* O vacancy with added H and F near the interface of nitrided SiO2 on the polar faces of 4H-SiC, Si-face (0001) 4H-SiC/nitrided a-SiO2 interface 1, 0.9 Å on the SiO2 side: TASK (remark: one site in one model; shallow levels aren't counted) stable charge state at the VBM of 4H-SiC 2 e, thermodynamically stable charge state with the Fermi level at the 4H-SiC CBM 0.00 e